SrIrRhB2 (P2/c), (2+2) SL by BLYP → density of states within about 0.4 eV of the Fermi level 0.217 states/eV per atom